First-principles data

We ran PET-OMAD-S (machine-learned potential) on a neutral Bi vacancy in Ti3Bi [C2] (32-atom cell, Ti-rich) and found that its E_f is 1.9 eV.